Computed values

crystal & symmetry & system & theory & remark & result \\
\hline
FeAl (iron monoaluminide) & Pm-3m, No. 221 & +1.6% biaxial strain in the (001) plane & PBE & - & frequency of the lowest Γ-point optical mode (negative values denote imaginary frequencies) 332.7 cm⁻¹ \\
RuCo2NiSi8 & P2/m, No. 10 & -1.2% biaxial strain in the (100) plane & SevenNet-l3i5 (machine-learned potential) & - & volume per atom 13.4 A^3/atom \\
BiGaSe2Te & R3m, No. 160 & - & vdW-DF-C09 & doubtful: it includes the strain energy of another functional's geometry & ΔEf -0.34 eV atom⁻¹ \\
matlockite-type SrFBr & - & +3.6% shear strain between [001] and [110] & PBE+D3+SOC & - & conduction-band effective mass 0.52 m_0 \\
ordered CdSn0.5Ge0.5O3 & R3, No. 146 & on the lattice of Zn2SnGeO6 & r²SCAN & - & calculated band-gap energy 2.45 eV \\
ordered Ti0.5Zr0.5Se2 & - & two-dimensional crystal & HSE06 & doubtful: the step to a band edge, which was taken from another method's bands, may not hold here & calculated band-gap energy 0.31 eV \\
hexagonal gadolinium sesquioxide & P-3m1, No. 164 & +2% biaxial strain in the (0001) plane, other dimensions held & WC+U & - & largest single-site spin moment (m_max) 6.997 μB \\
LaHgAl3 & I4mm, No. 107 & - & AM05 & - & calculated band-gap energy 0.00 eV \\